We ran CCSD(T)//PBE0-D3(BJ) on the gas-phase reaction ZrCl4(AsH3) → ZrCl4 + AsH3 (remark: not checked against measurements) and found that its reaction enthalpy for bond cleavage at 298 K is 28.8 kJ/mol. When the gas-phase reaction SnCl(OiPr)3 → Sn(OiPr)3 + Cl is calculated with ωB97M-V//PBE0-D3(BJ), the reaction enthalpy for bond cleavage at 298 K is 373.2 kJ/mol, the Gibbs energy change on reaction at 298 K and 1 bar is 335 kJ/mol, the Gibbs energy change on reaction at 500 K and 1 bar is 308 kJ/mol and the Gibbs energy change on reaction at 700 K and 1 bar is 280 kJ/mol. When the gas-phase reaction BiMe2(CF3) → BiMe2 + CF3 is calculated with ωB97M-V//PBE0-D3(BJ) (remark: not checked against measurements), the reaction enthalpy for bond cleavage at 298 K is 227.5 kJ/mol, the Gibbs energy change on reaction at 298 K and 1 bar is 176 kJ/mol, the Gibbs energy change on reaction at 500 K and 1 bar is 141 kJ/mol and the Gibbs energy change on reaction at 700 K and 1 bar is 106 kJ/mol. When the gas-phase reaction BiH2(NH2) → BiH2 + NH2 is calculated with r2SCAN-D4//PBE0-D3(BJ) (remark: not checked against measurements), the reaction enthalpy for bond cleavage at 298 K is 201.3 kJ/mol. When the gas-phase reaction GeCl3(dmae) → GeCl3 + dmae (dmae: 2-dimethylaminoethoxo) is calculated with PBE0-D3(BJ) (remark: not checked against measurements), the reaction enthalpy for bond cleavage at 298 K is 338.7 kJ/mol and the ΔS of reaction at T = 298 K and p = 1 bar is 220 J/(mol K). We ran r2SCAN-D4//PBE0-D3(BJ) on the gas-phase reaction GaMeCl2 → GaCl2 + Me (remark: not checked against measurements) and found that its reaction enthalpy for bond cleavage at 298 K is 291.6 kJ/mol. When the gas-phase reaction MnCp(CO)2(N2) → MnCp(CO)(N2) + CO is calculated with CCSD(T)//PBE0-D3(BJ), the reaction enthalpy for bond cleavage at 298 K is 197.7 kJ/mol. We ran ωB97M-V//PBE0-D3(BJ) on the gas-phase reaction AlHMe2 → AlHMe + Me (remark: not checked against measurements) and found that its reaction enthalpy for bond cleavage at 298 K is 355.6 kJ/mol, its Gibbs energy change on reaction at 298 K and 1 bar is 311 kJ/mol, its Gibbs energy change on reaction at 500 K and 1 bar is 279 kJ/mol and its Gibbs energy change on reaction at 700 K and 1 bar is 248 kJ/mol. When the gas-phase reaction Sb(SiH3)3 → Sb(SiH3)2 + SiH3 is calculated with ωB97M(2)//PBE0-D3(BJ), the reaction enthalpy for bond cleavage at 298 K is 255.6 kJ/mol. We ran ωB97M(2)//PBE0-D3(BJ) on the gas-phase reaction Hf(NMe2)3(OSiH3) → Hf(NMe2)3 + OSiH3 (remark: not checked against measurements) and found that its reaction enthalpy for bond cleavage at 298 K is 594.3 kJ/mol. When the gas-phase reaction VCl3(OSiMe3) → VCl3 + OSiMe3 is calculated with CCSD(T)//PBE0-D3(BJ) (remark: not checked against measurements; the program warned about an electronic state), the reaction enthalpy for bond cleavage at 298 K is 422.7 kJ/mol. We ran r2SCAN-D4//PBE0-D3(BJ) on the gas-phase reaction W(CO)5(thf) → W(CO)5 + THF (thf: tetrahydrofuran) (remark: this method missed its lab check) and found that its reaction enthalpy for bond cleavage at 298 K is 121.0 kJ/mol.